compound  system  method  remark  carbon 1s ionisation energy referred to the adsorbate-free surface's vacuum level after calibration against a single measured line [eV]
α-cristobalite SiO2(101) with 4.9 single silanols per nm²  C atom (in C8H21HfN2; bonded to 3 H and C; one of 4 alike) of the adsorbed product of the step O-Hf(NEt2)3* → O-HfH(NEt2)2* + EtN=CHMe (earlier: Hf(NEt2)4 binds at O-H and loses NEt2 as HNEt2), coverage 0.61 per nm²  HSE06 ΔSCF on r²SCAN+rVV10 geometries  its lab check passed, but had no case like this; the product may have lower forms  290.02